Calculated properties

Task: estimate the DFT-HSE06 result for Sr8Sn2Se3S (space group C2/m).
Answer: calculated band gap 0.85 eV

Task: estimate the DFT-HSE06 result for SrBiNiTaO6 (space group Pc).
Answer: calculated band gap 4.29 eV